With r2SCAN meta-GGA, we obtain for an O atom (bonded to 1 In, 1 Ga and 1 Zn; 2.46 Å from the defect) at an O vacancy holding one H (charge -1; as H on metal; the missing O was bonded to 2 In, 1 Ga and 1 Zn; nearest metals Zn at 1.6 Å, Ga at 2.2 Å, In at 2.4 Å, Ga at 3.1 Å and In at 3.3 Å) in amorphous InGaZnO4 (remark: such values missed their lab check; a learned potential made the glass; metals trap two of the electrons, and in HSE06 such forms are almost never as stable as charge +1) a C_Q(¹⁷O) of -3.77 MHz and an EFG asymmetry parameter η of 0.82.